Calculations on ordered Si0.5Ge0.5O2 (I4_1md, No. 109) with LDA yield an energy of mixing from SiO2 and GeO2 in the P42/mnm structure of 23.04 meV/atom.